Computed values

## VCo2NiSi2 in No. 31
DFT (PBE) results
E_form: -0.46 eV/atom

## SnSiO4 in No. 113
DFT (LDA) results
E_form: -2.36 eV/atom

## ZrSn2Se3S3, two-dimensional (2D) nanosheet
rSCAN results
remark: doubtful: it includes the strain energy of another functional's geometry
E_form: -0.83 eV/atom

## GaAl in Cm
MACE-MPA-0 (machine-learned potential) results
E_form: 0.02 eV/atom

## Hg3AsSe3SI in No. 186
PBEsol+D3(BJ) results
remark: doubtful: it includes the strain energy of another functional's geometry
E_form: -0.25 eV/atom

## YAlGe in No. 63
DFT (PBEsol) results
E_form: -0.73 eV/atom

## La2Zn6Sn2Ge in No. 38
DFT (r2SCAN) results
E_form: -0.44 eV/atom

## Mg2Sn2As3 in No. 160
DFT (LDA) results
remark: doubtful: it includes the strain energy of another functional's geometry
E_form: -0.22 eV/atom

## TaNb3O10 in Cm
DFT (r2SCAN) results
E_form: -2.91 eV/atom

## In2Ga2Te3S in R3m
MACE-MPA-0+D3(BJ) (machine-learned potential) results
E_form: -0.34 eV/atom

## FeCo2 in No. 164
PET-OMat-S (machine-learned potential) results
E_form: 0.04 eV/atom

## AuCuSb2 in No. 164
DFT (PBEsol) results
E_form: -0.04 eV/atom